DFT results

Task: estimate the r²SCAN result for cleavage through a sheet of Ga on Si sites in the (111) plane of Si [Fd-3m] (1.95 Ga per nm² or 1 per 4 primitive cells of the plane, neutral cell, cut between atomic planes 2.36 Å apart) (remark: not checked against measurements).
Answer: change in the work of rigid separation from the pure host value, per gallium atom -0.56 eV, critical cleavage stress σc for rigid separation 21.1 GPa and relative shift of the maximum traction from the pure-crystal value -5.0 %